r²SCAN gives TiIn₂CaO₆ in R3, #146 a highest longitudinal piezoelectric constant e of 0.91 C m⁻², a maximum longitudinal piezoelectric strain constant of 6.3 pC/N, a maximum shear piezoelectric charge constant of 13.4 pC/N, an unsigned hydrostatic piezo coefficient dh of 2.2 pC/N, a largest longitudinal open-circuit electric field per unit uniaxial stress of 39.5 mV m/N and a maximum thickness-mode electromechanical coupling coefficient k_t² of 1.9 %. r²SCAN predicts that Ru₅Nb₃B₂ in P4/mbm, #127 has a temperature coefficient of resistivity at 300 K of 0.35 % per K, a volume resistivity at 77 K of 19 μΩ-cm, a resistivity of a 8 nm nanowire along the most favorable of the three axes at 300 K of 74 μΩ-cm, a current-weighted MFP at 300 K of 5.8 nm, a transport relaxation time τtr (Drude model, 300 K) of 6.5 fs and a Wiedemann–Franz electronic thermal conductivity at 300 K of 7.2 W/mK. r2SCAN + SOC gives holes in rhombohedral Al4C3 in R-3m a Seebeck coefficient at 600 K and a carrier concentration of 1e+18 cm⁻³ of 736 μV K⁻¹, a Seebeck coefficient at 600 K and a carrier concentration of 1e+19 cm⁻³ of 538 μV K⁻¹, a Seebeck coefficient at 600 K and a carrier concentration of 1e+20 cm⁻³ of 340 μV K⁻¹ and a Seebeck coefficient at 600 K and a carrier concentration of 1e+21 cm⁻³ of 144 μV K⁻¹. r2SCAN+rVV10 predicts that Sn₂AgAs₃ in Cc, #9 (at T = 300 K) (remark: metallic, and in good metals electrons carry most of the heat; the lattice part leaves out scattering by electrons, so may be too high) has a lattice thermal conductivity of 3.3 W/mK, a lattice thermal conductivity κ_pure of isotopically pure material of 3.3 W/mK, a lattice thermal conductivity at a grain size of 100 nm of 1.7 W/mK, a lattice thermal diffusivity αL of 2.2 mm²/s, a volumetric heat capacity at constant volume of 1.45 MJ/(m³ K) and a heat-capacity-weighted anharmonic phonon linewidth as a percentage of frequency of 1.7. r2SCAN + SOC predicts that n-type conduction in AlHg₂CuSe₄ in I-4, #82 (remark: The undoped crystal's own electrons and holes change the coefficient by 10 μV/K or more up to 10¹⁸ per cm³ at 600 K and up to 10¹⁹ at 900 K, and the second set's often at heavier doping and lower temperature too. Those values hang on the gap, and on giving electrons and holes the same relaxation time. r2SCAN usually makes a gap too narrow. HSE06 gives these bands a gap of 0.82 eV) has a Seebeck coefficient at 600 K and a carrier concentration of 1e+18 cm⁻³ of -120 μV K⁻¹ and a Seebeck coefficient at 600 K and a carrier concentration of 1e+19 cm⁻³ of -92 μV K⁻¹. HSE gives electrons in Nd2O2Te in I4/mmm a Seebeck coefficient at 900 K and a carrier concentration of 1e+18 cm⁻³ of -773 μV K⁻¹, a Seebeck coefficient at 900 K and a carrier concentration of 1e+19 cm⁻³ of -575 μV K⁻¹, a Seebeck coefficient at 900 K and a carrier concentration of 1e+20 cm⁻³ of -376 μV K⁻¹ and a Seebeck coefficient at 900 K and a carrier concentration of 1e+21 cm⁻³ of -170 μV K⁻¹. r2SCAN+U predicts that Fe₃YBa₂O₈ in P4/mmm, #123 has a relative change in cell parameter a (%) for a relative volume change of 1% of 0.23 and a Δc/c (%) per 1% ΔV/V of 0.55. r2SCAN + SOC gives ordered AgIn₀.₅Ga₀.₅S₂ in I-4, #82 (remark: The undoped crystal's own electrons and holes change the coefficient by 10 μV/K or more up to 10¹⁸ per cm³ at 900 K, and the second set's often at heavier doping and lower temperature too. Those values hang on the gap, and on giving electrons and holes the same relaxation time. r2SCAN usually makes a gap too narrow. HSE06 gives these bands a gap of 1.83 eV) a Seebeck coefficient Sa of the undoped material at 600 K of -756 μV K⁻¹, a Seebeck coefficient Sa of the undoped material at 900 K of -506 μV K⁻¹, an undoped c-axis Seebeck coefficient at 600 K of -747 μV K⁻¹ and an undoped c-axis Seebeck coefficient at 900 K of -523 μV K⁻¹.